formula & case & theory & remark & result \\
\hline
hydrolytic cleavage of the Si-Si bond of SiF3-Si(SiH3)3 in liquid water (cluster model for Si) & +3 explicit H2O, pure H2O, associative & r2SCAN-D4/SMD//B3LYP-D4 & this method missed its lab check & free energy of activation ΔG_act (25 °C, max. rise from reactants or any prior minimum) 60.9 kJ/mol; log₁₀(k_TST/s⁻¹) per bond (pure H₂O, 25 °C) 2.1 \\
the aqueous cleavage of the Al-Sb bond of Al(OH)2(H2O)-SbH2 (a cluster model of AlSb) by HBr & 3 further explicit waters, etchant at 1 mol/L, its parts already together, a path on which the metal first binds the new group & ωB97M-V/SMD//B3LYP-D4 & this method missed its lab check; the metal has fewer neighbors than in many solids, so may react far more easily than its film; the metal may hold too few waters; ωB97M-V's barriers on metals are below measured ones & free energy of activation ΔG_act (25 °C, max. rise from reactants or any prior minimum) 39.5 kJ/mol; log10 of the Eyring rate constant per bond (s⁻¹) at 25 °C and 1 M preassociated etchant 5.9 \\
the aqueous cleavage of the Si-N bond of SiF2-NH in the ring SiF2NH(SiH2NH)2 (a cluster model of silicon nitride) by acid hydrolysis with H3O⁺ & 3 further explicit waters, etchant at 1 mol/L, a second alternative to the lowest path found, associative path & PBE0-D3(BJ)/SMD//B3LYP-D4 & this method missed its lab check; rough, as a constrained structure stands in for a saddle; ωB97M-V's Si-N barriers are far below those from measured etch rates & free energy of activation ΔG_act (25 °C, max. rise from reactants or any prior minimum) 66.6 kJ/mol \\
cleavage of the Si–Si bond in the Si cluster model Si(OH)F2-SiH3 by aqueous HF2⁻ & 1 M etchant, 3 more waters treated explicitly, associative channel & ωB97M-V/C-PCM//B3LYP-D4 & this method missed its lab check & free energy of activation ΔG_act (25 °C, max. rise from reactants or any prior minimum) 60.2 kJ/mol; log₁₀(k_TST/s⁻¹) per bond (25 °C, [etchant] = 1 M) 2.2 \\
Si-Si scission by HF(aq) (Si model cluster: Si(OH)3-SiH3) & 1 M etchant, 4 more waters treated explicitly, associative channel & DLPNO-CCSD(T)/CBS//B3LYP-D4 plus ωB97M-V/SMD solvation & this method missed its lab check & free energy of activation ΔG_act (25 °C, max. rise from reactants or any prior minimum) 76.7 kJ/mol; log₁₀(k_TST/s⁻¹) per bond (25 °C, [etchant] = 1 M) -0.6 \\
the aqueous cleavage of the Ga-P bond of Ga(OH)2(H2O)-PH2 (a cluster model of GaP) by water & no further explicit waters, etchant at 1 mol/L, hydrolysis & ωB97M-V/C-PCM//B3LYP-D4 & this method missed its lab check; the metal has fewer neighbors than in many solids, so may react far more easily than its film; the metal may hold too few waters; ωB97M-V's barriers on metals are below measured ones & free energy of activation ΔG_act (25 °C, max. rise from reactants or any prior minimum) 85.2 kJ/mol; log₁₀(k_TST/s⁻¹) per bond (pure H₂O, 25 °C) -2.1 \\
the aqueous cleavage of the Si-O bond of Si(CH3)3-OSi(CH3)3 by OH⁻ & 3 further explicit waters, etchant at 1 mol/L, associative path & LC-ωPBE-D3(BJ)/SMD//B3LYP-D4 & this method missed its lab check & free energy of activation ΔG_act (25 °C, max. rise from reactants or any prior minimum) 93.4 kJ/mol; log₁₀(k_TST/s⁻¹) per bond (25 °C, [etchant] = 1 M) -3.6 \\
aqueous germanium–germanium bond oxidation in the GeF3–GeH3 cluster model of Ge with peracetic acid as the oxidant & extra explicit H2O: 3, etchant: 1 mol/L, reaction type: multistep oxidation & r2SCAN-D4/SMD//B3LYP-D4 & this method missed its lab check; B3LYP-D4 and ωB97M-V disagree, so the saddle may be misplaced; ωB97M-V's barriers for Ge and SiGe are far above those from measured etch rates & free energy of activation ΔG_act (25 °C, max. rise from reactants or any prior minimum) 43.6 kJ/mol; log₁₀(k_TST/s⁻¹) per bond (25 °C, [etchant] = 1 M) 5.2 \\